Computed values

## ordered InGa0.5Al0.5Se3 (P-6m2)
PBEsol+D3 results
remark: without LO-TO splitting
top zone-centre optical mode: 367 cm⁻¹

## rock-salt ZrN (Fm-3m)
r²SCAN results
incompressibility: 264 GPa
experiment: bulk modulus = 248 GPa

## Co1 Si1 V1 (F-43m)
PET-OMat-S (machine-learned potential) results
remark: without LO-TO splitting
top zone-centre optical mode: 356 cm⁻¹

## Ge1 Si3 Sn2 (I-4m2), pressure: 2 GPa
GFN1-xTB (tight binding) results
remark: without LO-TO splitting
top zone-centre optical mode: 384 cm⁻¹

## Al2 As1 In1 P2 (P3m1)
r2SCAN+D3(BJ)-ATM results
volume: 22.7 Å³ per atom

## fluorite-type cobalt disilicide (Fm-3m), ε_biax = -0.5% in the (111) plane
PBEsol results
wavenumber of the lowest-lying optical phonon at the Brillouin zone centre (negative if imaginary): 342.9 cm⁻¹

## LaYAl2O6 (P-3m1)
SCAN results
computed E_g^dir: 4.182 eV

## KSrCO3F (P-6m2)
PBEsol results
remark: doubtful
directionally averaged hole effective mass (harmonic mean): 1.701 m₀

## W5Mo2 (I4/mmm), -1.2% biaxial strain in the (001) plane
PBE results
electronic DOS in a window of about ±0.2 eV centered on the Fermi energy: 0.511 states/eV per atom
ΔE vs. the undeformed cell: 8.194 meV/atom
mean biaxial stress (tension positive): -6.651 GPa

## Se2 Sn1 Te1 Zn2 (P-3m1)
PBEsol results
heat of formation: -0.34 eV per atom

## Ca2TiMoO6 (Fm-3m)
PBE results
volumetric mass density: 4.405 g/cm^3
average nearest-neighbor distance ⟨d_NN⟩: 2.121 Å
a-axis lattice constant: 7.843 Å
mean Ca-site bond distance (CN = 12): 2.773 Å

## Ge1 Pd1 Pt1 Si1 (Pm)
MACE-MPA-0 (machine-learned potential) results
volume: 15.8 Å³ per atom

## Bi1 Nb1 O6 Sr2 (P4/mmm)
PBEsol results
volume: 15.0 Å³ per atom

## W3MoTe8 (P-6m2), -1.5% biaxial strain in the (0001) plane
rev-vdW-DF2 results
ε_zz (z normal to the (0001) plane): 0.772 %

## Ir1 Ru3 (R-3m)
PBEsol results
volume: 13.5 Å³ per atom

## YInN2 (I4/mmm)
PBE results
heat of formation: -0.67 eV per atom